Calculated properties

transition-state theory on ωB97M-V//PBE0-D3(BJ) run on the gas-phase reaction Hf(NEtMe)4 + H2O → Hf(NEtMe)3(OH) + HNEtMe (remark: not checked against measurements; the reactants first form a complex; the barrier from the reactants' complex may be much higher) finished: log10(k′/s⁻¹), with k′ the pseudo-first-order rate constant at 100 Pa co-reactant and 200 °C = 3.7, log10(k′/s⁻¹), with k′ the pseudo-first-order rate constant at 100 Pa co-reactant and 300 °C = 3.4, log10(k′/s⁻¹), with k′ the pseudo-first-order rate constant at 100 Pa co-reactant and 400 °C = 3.2
transition-state theory on ωB97M(2)//PBE0-D3(BJ) run on gas-phase reaction Y(Me-amd)3 + H2O → Y(OH)(Me-amd)2 + HMe-amd, Me-amd: N,N'-dimethylacetamidinato (remark: not checked against measurements; the saddle lies below the separated products; the reactants first form a complex; the barrier from the reactants' complex may be much higher) finished: log10(k′/s⁻¹), with k′ the pseudo-first-order rate constant at 100 Pa co-reactant and 200 °C = 6.5, log10(k′/s⁻¹), with k′ the pseudo-first-order rate constant at 100 Pa co-reactant and 300 °C = 6.3, log10(k′/s⁻¹), with k′ the pseudo-first-order rate constant at 100 Pa co-reactant and 400 °C = 5.6
transition-state theory on r2SCAN-D4//PBE0-D3(BJ) run on gas-phase reaction POCl3 + H2O → POCl2(OH) + HCl (remark: not checked against measurements; the barrier from the reactants' complex may be much higher) finished: log10(k′/s⁻¹), with k′ the pseudo-first-order rate constant at 100 Pa co-reactant and 200 °C = -13.0, log10(k′/s⁻¹), with k′ the pseudo-first-order rate constant at 100 Pa co-reactant and 300 °C = -10.3, log10(k′/s⁻¹), with k′ the pseudo-first-order rate constant at 100 Pa co-reactant and 400 °C = -8.3
transition-state theory on PBE0-D3(BJ) run on gas-phase reaction TiI4 + H2O → TiI3(OH) + HI (remark: not checked against measurements; the barrier from the reactants' complex may be much higher) finished: log10(k′/s⁻¹), with k′ the pseudo-first-order rate constant at 100 Pa co-reactant and 200 °C = -0.6, log10(k′/s⁻¹), with k′ the pseudo-first-order rate constant at 100 Pa co-reactant and 300 °C = 0.1, log10(k′/s⁻¹), with k′ the pseudo-first-order rate constant at 100 Pa co-reactant and 400 °C = 0.7
transition-state theory on r2SCAN-D4//PBE0-D3(BJ) run on gas-phase reaction SiH3Cl + HF → SiH3F + HCl (remark: not checked against measurements; the barrier from the reactants' complex may be much higher) finished: log10(k′/s⁻¹), with k′ the pseudo-first-order rate constant at 100 Pa co-reactant and 200 °C = -6.6, log10(k′/s⁻¹), with k′ the pseudo-first-order rate constant at 100 Pa co-reactant and 300 °C = -4.8, log10(k′/s⁻¹), with k′ the pseudo-first-order rate constant at 100 Pa co-reactant and 400 °C = -3.5
transition-state theory on CCSD(T)//PBE0-D3(BJ) run on gas-phase reaction SiH2I2 + HF → SiHFI2 + H2 (remark: not checked against measurements; the barrier from the reactants' complex may be much higher) finished: log10(k′/s⁻¹), with k′ the pseudo-first-order rate constant at 100 Pa co-reactant and 200 °C = -12.3, log10(k′/s⁻¹), with k′ the pseudo-first-order rate constant at 100 Pa co-reactant and 300 °C = -9.6, log10(k′/s⁻¹), with k′ the pseudo-first-order rate constant at 100 Pa co-reactant and 400 °C = -7.6
transition-state theory on PBE0-D3(BJ) run on gas-phase reaction RhCp(CO)2 + NH3 → Rh(NH2)(CO)2 + CpH (remark: not checked against measurements; the saddle lies below the separated products; the barrier from the reactants' complex may be much higher) finished: log10(k′/s⁻¹), with k′ the pseudo-first-order rate constant at 100 Pa co-reactant and 200 °C = -11.5, log10(k′/s⁻¹), with k′ the pseudo-first-order rate constant at 100 Pa co-reactant and 300 °C = -8.8, log10(k′/s⁻¹), with k′ the pseudo-first-order rate constant at 100 Pa co-reactant and 400 °C = -7.1
transition-state theory on ωB97M(2)//PBE0-D3(BJ) run on gas-phase reaction Rh(acac)3 + H2 → RhH(acac)2 + Hacac, acac: acetylacetonato (remark: not checked against measurements; oxidative addition wasn't searched) finished: log10(k′/s⁻¹), with k′ the pseudo-first-order rate constant at 100 Pa co-reactant and 200 °C = -13.0, log10(k′/s⁻¹), with k′ the pseudo-first-order rate constant at 100 Pa co-reactant and 300 °C = -9.8, log10(k′/s⁻¹), with k′ the pseudo-first-order rate constant at 100 Pa co-reactant and 400 °C = -7.5
transition-state theory on r2SCAN-D4//PBE0-D3(BJ) run on gas-phase reaction SiMe3(NEt2) + NH3 → SiMe2(NH2)(NEt2) + CH4 (remark: not checked against measurements; the barrier from the reactants' complex may be much higher) finished: log10(k′/s⁻¹), with k′ the pseudo-first-order rate constant at 100 Pa co-reactant and 200 °C = -20.9, log10(k′/s⁻¹), with k′ the pseudo-first-order rate constant at 100 Pa co-reactant and 300 °C = -16.9, log10(k′/s⁻¹), with k′ the pseudo-first-order rate constant at 100 Pa co-reactant and 400 °C = -14.1
transition-state theory on r2SCAN-D4//PBE0-D3(BJ) run on gas-phase reaction Hf(MeCp)2Me(OMe) + HF → Hf(MeCp)MeF(OMe) + MeCpH (remark: not checked against measurements; the barrier from the reactants' complex may be much higher) finished: log10(k′/s⁻¹), with k′ the pseudo-first-order rate constant at 100 Pa co-reactant and 200 °C = -0.2, log10(k′/s⁻¹), with k′ the pseudo-first-order rate constant at 100 Pa co-reactant and 300 °C = 0.3, log10(k′/s⁻¹), with k′ the pseudo-first-order rate constant at 100 Pa co-reactant and 400 °C = 0.6
transition-state theory on ωB97M(2)//PBE0-D3(BJ) run on gas-phase reaction ZrH4 + NH3 → ZrH3(NH2) + H2 (remark: not checked against measurements; the reactants first form a complex; the barrier from the reactants' complex may be much higher) finished: log10(k′/s⁻¹), with k′ the pseudo-first-order rate constant at 100 Pa co-reactant and 200 °C = 6.4, log10(k′/s⁻¹), with k′ the pseudo-first-order rate constant at 100 Pa co-reactant and 300 °C = 6.0, log10(k′/s⁻¹), with k′ the pseudo-first-order rate constant at 100 Pa co-reactant and 400 °C = 5.8
transition-state theory on ωB97M(2)//PBE0-D3(BJ) run on gas-phase reaction WO2Cl2 + H2 → WO2HCl + HCl (remark: not checked against measurements) finished: log10(k′/s⁻¹), with k′ the pseudo-first-order rate constant at 100 Pa co-reactant and 200 °C = -12.3, log10(k′/s⁻¹), with k′ the pseudo-first-order rate constant at 100 Pa co-reactant and 300 °C = -9.4, log10(k′/s⁻¹), with k′ the pseudo-first-order rate constant at 100 Pa co-reactant and 400 °C = -7.4